Computed values

With HSE06, we obtain for interstitial Ir in zinc-blende GaAs (space group F-43m) (charge +2, spin 1/2, about Cs symmetry, nucleus: Ga with 1 Ir at 2.43 Å, 3 As at 2.66 to 2.74 Å and 3 Ga at 2.67 to 2.70 Å, part of the defect, 2.43 Å from the atom with the most spin) (remark: the isotropic part lacks core polarization) an A_iso(⁶⁹Ga) of -51.5 MHz and a ⁶⁹Ga anisotropic hyperfine parameter b (A∥ = a + 2b) of 1.87 MHz.
With HSE06, we obtain for a pair made of P incorporated on the N sublattice and P incorporated on the N sublattice in wurtzite GaN (charge +1, spin 1/2, about Cs symmetry, nucleus: Ga with 3 N at 1.92 to 1.93 Å and 1 P at 2.24 Å, 2.24 Å from the atom with the most spin, mean of 2 alike) (remark: this charge is never the stable one; the isotropic part lacks core polarization) an A_iso(⁶⁹Ga) of -25.8 MHz and a ⁶⁹Ga anisotropic hyperfine parameter b (A∥ = a + 2b) of -1.16 MHz.
Calculations on a pair made of F incorporated on the O sublattice and Li incorporated on the Ga sublattice in monoclinic Ga₂O₃ (charge +1, spin 1, on the Ga site with 4 O at a mean 1.84 Å and the O site with 3 Ga at a mean 1.91 Å, about Cs symmetry, nucleus: Ga with 4 O at 1.83 to 1.86 Å, 3.27 Å from the atom with the most spin) with r2SCAN on HSE06 geometries (remark: the isotropic part lacks core polarization; in a test radical the isotropic part was over 25% off the all-electron value) yield an A_iso(⁶⁹Ga) of -25.1 MHz and a ⁶⁹Ga anisotropic hyperfine parameter b (A∥ = a + 2b) of 0.58 MHz.